DFT results

We ran HSE on tetragonal K$_2$ZnSi$_4$ in P$\bar{4}$m2 and found that its formation energy is 0.1 eV/atom.
When rhombohedral Y$_5$As$_6$ in R$\bar{3}$m (spin-unpolarized) is calculated with r²SCAN, the formation energy is -1.5 eV/atom.
We ran r²SCAN on Ca2ScAlO5 in Ima2 and found that its formation energy is -3.4 eV/atom.
When hexagonal Y$_2$Mg$_3$N$_4$ in P6$_3$/mmc is calculated with r²SCAN, the formation energy is -1.3 eV/atom.
We ran r2SCAN+rVV10 on tetragonal La$_4$Os$_2$Si$_2$SbO$_2$Br in P4/nmm and found that its formation energy is -1.9 eV/atom.
We ran r²SCAN on rhombohedral Pt$_4$Zn$_3$Ge$_4$ in R$\bar{3}$m and found that its formation energy is -0.4 eV/atom.
We ran r²SCAN on calciolangbeinite (K$_2$Ca$_2$(SO$_4$)$_3$) in P2$_1$2$_1$2$_1$ and found that its formation energy is -2.3 eV/atom.
When Y7ThN8 in P4/mmm is calculated with r²SCAN, the formation energy is -1.9 eV/atom.
When rhombohedral CoRuPd in R$\bar{3}$m is calculated with r²SCAN, the formation energy is 0.2 eV/atom.
When monoclinic Ag$_2$PtS$_3$ in C2/m is calculated with r2SCAN+rVV10, the formation energy is -0.2 eV/atom.
When orthorhombic HfZrTiSi$_4$SbSe in Pmm2 is calculated with r²SCAN, the formation energy is -0.7 eV/atom.
When orthorhombic Zn$_2$In$_2$Al$_7$P$_9$ in Imm2 is calculated with r2SCAN+rVV10, the formation energy is -0.5 eV/atom.
We ran r2SCAN+U on orthorhombic CdCrO$_4$ in Pmn2$_1$ and found that its formation energy is -1.6 eV/atom.
We ran r²SCAN on Ti3C2As in R-3m and found that its formation energy is -1.0 eV/atom.
When trigonal YbBe$_{11}$Se$_{12}$ in P31m is calculated with HSE, the formation energy is -0.8 eV/atom.
When triclinic La$_{23}$Se$_{32}$ in P1 is calculated with r²SCAN, the formation energy is -2.3 eV/atom.